{"formula": "Y2IrCuGa4", "sg": "Amm2", "xc": "r2SCAN meta-GGA", "absorption cross section per unit volume of a small sphere in water from 400 to 700 nm [μm²/μm³]": 15, "absorption cross section per unit volume of a small sphere in water from 700 to 1350 nm [μm²/μm³]": 5.3}
{"formula": "YTi2Pt2In3", "sg": "Amm2", "xc": "r2SCAN meta-GGA", "absorption cross section per unit volume of a small sphere in water from 400 to 700 nm [μm²/μm³]": 13, "absorption cross section per unit volume of a small sphere in water from 700 to 1350 nm [μm²/μm³]": 3.9}
{"formula": "La6CoIn2", "sg": "C2/m", "xc": "r2SCAN meta-GGA", "absorption cross section per unit volume of a small sphere in water from 400 to 700 nm [μm²/μm³]": 17, "absorption cross section per unit volume of a small sphere in water from 700 to 1350 nm [μm²/μm³]": 4.9}
{"formula": "La2Sc2CSb2", "sg": "I4/mmm", "xc": "r2SCAN meta-GGA", "absorption cross section per unit volume of a small sphere in water from 400 to 700 nm [μm²/μm³]": 13, "absorption cross section per unit volume of a small sphere in water from 700 to 1350 nm [μm²/μm³]": 9.7}
{"formula": "Y3Pt2Si3", "sg": "Cmcm", "xc": "r2SCAN meta-GGA", "absorption cross section per unit volume of a small sphere in water from 400 to 700 nm [μm²/μm³]": 15, "absorption cross section per unit volume of a small sphere in water from 700 to 1350 nm [μm²/μm³]": 5.8}
{"formula": "Cr4AlSi", "sg": "P4/mmm", "xc": "r2SCAN meta-GGA", "absorption cross section per unit volume of a small sphere in water from 400 to 700 nm [μm²/μm³]": 8.3, "absorption cross section per unit volume of a small sphere in water from 700 to 1350 nm [μm²/μm³]": 3.4}
{"formula": "Ca2LuSe3", "sg": "P-3m1", "xc": "r2SCAN meta-GGA", "absorption cross section per unit volume of a small sphere in water from 400 to 700 nm [μm²/μm³]": 5.7, "absorption cross section per unit volume of a small sphere in water from 700 to 1350 nm [μm²/μm³]": 29}
{"formula": "MgZn3Al3", "sg": "P63/m", "xc": "r2SCAN meta-GGA", "absorption cross section per unit volume of a small sphere in water from 400 to 700 nm [μm²/μm³]": 3.7, "absorption cross section per unit volume of a small sphere in water from 700 to 1350 nm [μm²/μm³]": 1.1}
{"formula": "ScCoCuSi2", "sg": "I-4m2", "xc": "r2SCAN meta-GGA", "absorption cross section per unit volume of a small sphere in water from 400 to 700 nm [μm²/μm³]": 16, "absorption cross section per unit volume of a small sphere in water from 700 to 1350 nm [μm²/μm³]": 6.3}
{"formula": "La2Pt4Ga3Sn", "sg": "P-4m2", "xc": "r2SCAN meta-GGA", "absorption cross section per unit volume of a small sphere in water from 400 to 700 nm [μm²/μm³]": 24, "absorption cross section per unit volume of a small sphere in water from 700 to 1350 nm [μm²/μm³]": 5.5}
{"formula": "Ni2PtCu", "sg": "I-4m2", "xc": "r2SCAN meta-GGA", "absorption cross section per unit volume of a small sphere in water from 400 to 700 nm [μm²/μm³]": 15, "absorption cross section per unit volume of a small sphere in water from 700 to 1350 nm [μm²/μm³]": 3.3}
{"formula": "Ca2Pd6Bi", "sg": "C2/m", "xc": "r2SCAN meta-GGA", "absorption cross section per unit volume of a small sphere in water from 400 to 700 nm [μm²/μm³]": 22, "absorption cross section per unit volume of a small sphere in water from 700 to 1350 nm [μm²/μm³]": 5.7}
{"formula": "BaC6", "sg": "P63/mmc", "xc": "r2SCAN meta-GGA", "absorption cross section per unit volume of a small sphere in water from 400 to 700 nm [μm²/μm³]": 54, "absorption cross section per unit volume of a small sphere in water from 700 to 1350 nm [μm²/μm³]": 12}
{"formula": "CaYMg2", "sg": "P4/mmm", "xc": "r2SCAN meta-GGA", "absorption cross section per unit volume of a small sphere in water from 400 to 700 nm [μm²/μm³]": 25, "absorption cross section per unit volume of a small sphere in water from 700 to 1350 nm [μm²/μm³]": 8.1}
{"formula": "Ni5GaAl2", "sg": "I4/mmm", "xc": "r2SCAN meta-GGA", "absorption cross section per unit volume of a small sphere in water from 400 to 700 nm [μm²/μm³]": 25, "absorption cross section per unit volume of a small sphere in water from 700 to 1350 nm [μm²/μm³]": 6.7}
{"formula": "Ti3SnCN", "sg": "P-3m1", "xc": "r2SCAN meta-GGA", "absorption cross section per unit volume of a small sphere in water from 400 to 700 nm [μm²/μm³]": 16, "absorption cross section per unit volume of a small sphere in water from 700 to 1350 nm [μm²/μm³]": 5.3}
{"formula": "ScTiRhIr", "sg": "F-43m", "xc": "r2SCAN meta-GGA", "absorption cross section per unit volume of a small sphere in water from 400 to 700 nm [μm²/μm³]": 14, "absorption cross section per unit volume of a small sphere in water from 700 to 1350 nm [μm²/μm³]": 6.4}
{"formula": "ScPd4Cu", "sg": "C2/m", "xc": "r2SCAN meta-GGA", "absorption cross section per unit volume of a small sphere in water from 400 to 700 nm [μm²/μm³]": 14, "absorption cross section per unit volume of a small sphere in water from 700 to 1350 nm [μm²/μm³]": 5.2}
{"formula": "ScPt2In7", "sg": "I4/mmm", "xc": "r2SCAN meta-GGA", "absorption cross section per unit volume of a small sphere in water from 400 to 700 nm [μm²/μm³]": 13, "absorption cross section per unit volume of a small sphere in water from 700 to 1350 nm [μm²/μm³]": 4.8}
{"formula": "Sr3Ag2Si4", "sg": "C2/m", "xc": "r2SCAN meta-GGA", "absorption cross section per unit volume of a small sphere in water from 400 to 700 nm [μm²/μm³]": 14, "absorption cross section per unit volume of a small sphere in water from 700 to 1350 nm [μm²/μm³]": 7.4}
{"formula": "Sc2ZrO", "sg": "Cmmm", "xc": "r2SCAN meta-GGA", "absorption cross section per unit volume of a small sphere in water from 400 to 700 nm [μm²/μm³]": 20, "absorption cross section per unit volume of a small sphere in water from 700 to 1350 nm [μm²/μm³]": 6.3}
{"formula": "La2GaGe2", "sg": "C2/m", "xc": "r2SCAN meta-GGA", "absorption cross section per unit volume of a small sphere in water from 400 to 700 nm [μm²/μm³]": 13, "absorption cross section per unit volume of a small sphere in water from 700 to 1350 nm [μm²/μm³]": 5.2}
{"formula": "Mn3CP", "sg": "Cmcm", "xc": "r2SCAN meta-GGA", "absorption cross section per unit volume of a small sphere in water from 400 to 700 nm [μm²/μm³]": 14, "absorption cross section per unit volume of a small sphere in water from 700 to 1350 nm [μm²/μm³]": 4.0}
{"formula": "LaNi4Zn8", "sg": "I4/mmm", "xc": "r2SCAN meta-GGA", "absorption cross section per unit volume of a small sphere in water from 400 to 700 nm [μm²/μm³]": 16, "absorption cross section per unit volume of a small sphere in water from 700 to 1350 nm [μm²/μm³]": 5.5}